With scalar-relativistic PBE0, we obtain for a single gas-phase pair of neutral N and Si atoms (lowest-lying state found, measured from the free-atom dissociation limit) (remark: not checked against measurements) an interaction energy ΔE_int at 0.4 Å of 505.9 eV, an interaction energy ΔE_int at 0.45 Å of 365.4 eV, an interaction energy ΔE_int at 0.5 Å of 270.2 eV, an interaction energy ΔE_int at 0.6 Å of 157.8 eV, an interaction energy ΔE_int at 0.7 Å of 99.17 eV and an interaction energy ΔE_int at 0.8 Å of 64.28 eV. Calculations on a single gas-phase pair of neutral Be and Co atoms (lowest electronic state found, unrestricted calculation) with scalar-relativistic r²SCAN yield a S² expectation value at an internuclear distance of 0.35 Å of 0.75, a S² expectation value at an internuclear distance of 0.4 Å of 0.75, a S² expectation value at an internuclear distance of 0.45 Å of 0.75, a S² expectation value at an internuclear distance of 0.5 Å of 0.75, a S² expectation value at an internuclear distance of 0.6 Å of 0.75 and a S² expectation value at an internuclear distance of 0.7 Å of 0.75. With r²SCAN+rVV10, we obtain for a surface Mo atom (bonded to H, 2 O and 10 Mo; 1.1 Å below the adsorbate-free surface's top heavy atom) beside reacted SiH3(NMe2) (split into C2H8NSi (on Mo and O) and H (on Mo)) on Mo(110), with half a layer of O in threefold hollows (2×1) (coverage 0.89 per nm²) (remark: other products may be lower) a Mo–H bond length of 2.07 Å, a length of the shortest molybdenum–oxygen bond of 2.07 Å, a largest bond length d(Mo–O) of 2.10 Å, a minimum Mo–Mo bond length of 2.60 Å and a max. Mo-Mo bond distance of 3.21 Å. With PBEsol, we obtain for Au grown pseudomorphically on Ir(110) (remark: the same calculation in r2SCAN+rVV10 missed its lab check on wetting) a ΔE_f (ML 1) per atom vs. unstrained bulk metal, negative for wetting of -0.66 eV, a formation energy per atom of monolayer 2 relative to the unstrained bulk metal of -0.02 eV, a formation energy per atom of monolayer 3 relative to the unstrained bulk metal of 0.00 eV, a change in surface energy on adding the first monolayer, relative to the bulk metal of -1.02 J m-2, a first-layer binding energy per atom with respect to isolated gas-phase atoms (positive if bound) of 4.40 eV and an energy change per atom on swapping the first monolayer with the substrate's outermost layer of 1.79 eV.